* ordered GaP₀.₅As₀.₅ [#160]: PBE calculated band gap 1.26 eV [experiment: GaP0.5As0.5 (alloy, F-43m): band gap 2.05 eV]
* pyrite-type MgTe2 [Pa-3], (111) surface, 12.3 Å film: PBE surface energy 0.64 J/m²